Simulation summary

Calculations on MgPb7Se8 in P-1 with RS-DDH+SOC yield a theoretical widest gap near the Fermi level of 0.303 eV and a theoretical gap between filled and empty levels of 0.303 eV.